Simulation summary

With ωB97M-V//ωB97X-D3(BJ), we obtain for the gas-phase dissociation Zr(NHtBu)(OMe)3⁺ → Zr(NHtBu)(OMe)2 + OCH3⁺ (rearranged) (remark: not checked against measurements) an energy of dissociation at 0 K of 4.62 eV.

Calculations on the gas-phase dissociation GaCl2(iPr-amd)⁺ → GaCl2 + iPr-amd⁺ (rearranged) (iPr-amd: N,N'-diisopropylacetamidinato) with ωB97M-V//ωB97X-D3(BJ) (remark: not checked against measurements) yield an energy of dissociation at 0 K of 1.78 eV.

Calculations on the gas-phase dissociation La(NH2)(OEt)2⁻ → La(NH2)(OEt)⁻ + OEt with ωB97M-V//ωB97X-D3(BJ) (remark: not checked against measurements; a structure keeps a stray imaginary mode) yield an energy of dissociation at 0 K of 4.37 eV.

Calculations on the gas-phase dissociation Pt(vtms)(CO)2⁻ → Pt(CO)2⁻ + SiMe3(vinyl) (vtms: vinyltrimethylsilane) with ωB97M-V//ωB97X-D3(BJ) (remark: not checked against measurements) yield an energy of dissociation at 0 K of 0.93 eV.

Calculations on the gas-phase dissociation Co(CO)(NO)(py)⁻ → Co(CO)(py)⁻ + NO (py: pyridine) with ωB97M-V//ωB97X-D3(BJ) (remark: not checked against measurements; spin-contaminated; a ground state's spin is unsure) yield an energy of dissociation at 0 K of 1.80 eV.

Calculations on the gas-phase dissociation Co(EtCp)(OH)⁻ → Co(EtCp)⁻ + OH with ωB97M-V//ωB97X-D3(BJ) (remark: not checked against measurements) yield an energy of dissociation at 0 K of 4.53 eV.

With ωB97M-V//ωB97X-D3(BJ), we obtain for the gas-phase dissociation MoO2H(iPr-amd)⁺ (rearranged) → Mo(O)H(iPr-amd) + O⁺ (iPr-amd: N,N'-diisopropylacetamidinato) (remark: not checked against measurements; a ground state's spin is unsure) an energy of dissociation at 0 K of 13.71 eV.

With ωB97M-V//ωB97X-D3(BJ), we obtain for the gas-phase dissociation Ru(CO)4(py)⁺ → Ru(CO)3(py)⁺ + CO (py: pyridine) (remark: not checked against measurements; far from the other functionals) an energy of dissociation at 0 K of 0.91 eV.

Calculations on the gas-phase dissociation MnCp(CO)2(PH3)⁺ → MnCp(CO)2⁺ + PH3 with ωB97M-V//ωB97X-D3(BJ) (remark: not checked against measurements; the double hybrid and the other functionals disagree; a ground state's spin is unsure) yield an energy of dissociation at 0 K of 1.27 eV.

Calculations on the gas-phase dissociation MgCl(NEtMe)⁻ → Mg(NEtMe) + Cl⁻ with ωB97M-V//ωB97X-D3(BJ) (remark: not checked against measurements) yield an energy of dissociation at 0 K of 1.93 eV.

Calculations on the gas-phase dissociation YH(NEtMe)2⁺ (rearranged) → Y(NEtMe)2 + H⁺ with ωB97M-V//ωB97X-D3(BJ) (remark: not checked against measurements) yield an energy of dissociation at 0 K of 9.66 eV.

Calculations on the gas-phase dissociation Se(OH)(OtBu)⁻ → Se(OtBu) + OH⁻ with ωB97M-V//ωB97X-D3(BJ) (remark: not checked against measurements) yield an energy of dissociation at 0 K of 1.82 eV.

With ωB97M-V//ωB97X-D3(BJ), we obtain for the gas-phase dissociation YCp2(SiH3)⁻ → YCp2 + SiH3⁻ (remark: not checked against measurements) an energy of dissociation at 0 K of 1.98 eV.